crystal & space group & case & theory & result \\
\hline
In4GaB2P7 & #44 & - & mTASK & median photon energy hν for optical transitions 5.378 eV \\
InBiSb2S3Te3 & #8 & Cm order with 100% unlike pairs & rev-vdW-DF2 & median photon energy hν for optical transitions 1.933 eV; configurational energy (Pm ordering taken as zero) -5.491 meV per atom \\
LaSeH & #187 & - & SCAN & median photon energy hν for optical transitions 5.579 eV \\
CO2 & Cmce & - & r²SCAN+rVV10 & median photon energy hν for optical transitions 9.976 eV \\
TlHgF3 & #221 & - & HSE06+BSE & median photon energy hν for optical transitions 6.973 eV \\
CS2 & #64 & - & HLE16 & median photon energy hν for optical transitions 4.297 eV \\
CdZnSSe & P63mc & on the lattice of MgZnSSe & Hartree-Fock & median photon energy hν for optical transitions 13.78 eV \\
Cs2MgCdAg2S4 & #21 & - & MGGAC & median photon energy hν for optical transitions 6.736 eV \\
CFN & #107 & at 2 GPa & r²SCAN+D3(BJ) & median photon energy hν for optical transitions 9.582 eV \\
K2NiF4-type Ba2ZrO4 & - & +3% uniaxial strain along [001] & WC & median photon energy hν for optical transitions 7.857 eV \\
Li5AgS4 & #12 & - & r²SCAN & median photon energy hν for optical transitions 1.945 eV \\
B2 SrTe & - & at 3 GPa & PBEsol & median photon energy hν for optical transitions 4.216 eV \\
MgGeP2 & I-42d & - & r²SCAN & median photon energy hν for optical transitions 4.699 eV \\
PdGeTe3 & C2/m & - & SCAN & median photon energy hν for optical transitions 2.257 eV \\
AgAlO2 & #194 & +2.4% biaxial strain in the (11-20) plane & MS0 & median photon energy hν for optical transitions 4.719 eV; elastic strain energy 15.15 meV per atom; half-trace of the in-plane stress tensor (compression negative) 9.108 GPa \\
Ga4Al4P5As3 & #25 & - & M11-L & median photon energy hν for optical transitions 4.776 eV \\
Ge2SiN4 & #122 & +2% uniaxial strain along [001], other dimensions held & PBEsol & median photon energy hν for optical transitions 8.233 eV; longitudinal stress in uniaxial tension (+) or compression (−) 6.104 GPa \\
HgBrI & #36 & at 1 GPa & rev-vdW-DF2 & median photon energy hν for optical transitions 4.786 eV \\
Bi2LaAlO6 & #146 & - & PBEsol & median photon energy hν for optical transitions 5.762 eV \\
SnNb2O6 & C2/c & - & mBEEF & median photon energy hν for optical transitions 6.029 eV \\
NaLi2AcP2 & #164 & +0.8% uniaxial strain along [0001] & PBEsol & median photon energy hν for optical transitions 3.471 eV; elastic strain energy 0.284 meV per atom; longitudinal stress in uniaxial tension (+) or compression (−) 0.656 GPa \\
thortveitite-type Sc2Ge2O7 & #12 & at 6 GPa & BEEF-vdW & median photon energy hν for optical transitions 8.442 eV \\
BSe & #164 & - & HSE06+BSE & median photon energy hν for optical transitions 5.898 eV \\
SnTe & #194 & started as wurtzite & OFR2 & median photon energy hν for optical transitions 1.592 eV \\
Sr2Y2O5 & #123 & - & MS2 & median photon energy hν for optical transitions 8.006 eV \\
AuS2Cl & #20 & -0.5% uniaxial strain along [100] & rev-vdW-DF2 & median photon energy hν for optical transitions 2.188 eV; elastic strain energy 0.223 meV per atom; longitudinal stress in uniaxial tension (+) or compression (−) -0.502 GPa \\
MgGa2GeO6 & #148 & - & r²SCAN & median photon energy hν for optical transitions 11.09 eV \\
YbFCl & #129 & - & r²SCAN & median photon energy hν for optical transitions 11.39 eV \\
Sb2S2Se & Immm & - & r²SCAN & median photon energy hν for optical transitions 1.793 eV \\
Na2SnCl4I2 & #139 & - & PBEsol & median photon energy hν for optical transitions 6.909 eV \\
BaAg2SnSe3Te & P1 & -1% biaxial strain in the (001) plane & r²SCAN & median photon energy hν for optical transitions 4.459 eV; elastic strain energy 1.006 meV per atom; half-trace of the in-plane stress tensor (compression negative) -0.482 GPa \\
Y2ScInN4 & I-4m2 & - & r²SCAN & median photon energy hν for optical transitions 5.228 eV \\